| Crystal | Space group | Case | Method | Result |
|---|---|---|---|---|
| L10 VPt | - | +2% uniaxial strain along [001] | PET-OMat-S (machine-learned potential) | energy relative to the unstrained cell 4.831 meV/atom; uniaxial stress, positive in tension 5.371 GPa |
| antimony pentoxide | Fdd2 | -2% biaxial strain in the (001) plane | DFT-r2SCAN | energy relative to the unstrained cell 4.089 meV/atom; mean in-plane stress, positive in tension -2.203 GPa |
| ordered Sc0.75Al0.25N | C2/m | +1.5% biaxial strain in the (001) plane, other dimensions held | PET-MAD-S 1.6 (machine-learned potential) | energy relative to the unstrained cell 7.498 meV/atom; mean in-plane stress, positive in tension 7.289 GPa |
| zinc aluminum selenide | P-42m | -0.75% uniaxial strain along [110] | PBEsol+U | energy relative to the unstrained cell 0.354 meV/atom; uniaxial stress, positive in tension -0.648 GPa |